DFT results

Rb₇Ni₂F₁₁ (I4/mmm) / r2SCAN+U / average volume per atom: 18.3 Å^3/atom